Computed values

crystal  space group  functional  remark  mixing enthalpy with respect to I41/amd BNbO4 and I41/amd BTaO4 [meV/atom]
ordered BTa0.5Nb0.5O4  I-4m2, no. 119  SCAN  doubtful: it includes the strain energy of another functional's geometry  0.020